{"compound": "KNaCd2Sb2", "space_group": "P-3m1", "system": "(11-20) surface, 7.2 Å thin film", "method": "PET-OMAD-S (machine-learned potential)", "surface energy [J/m²]": 0.38}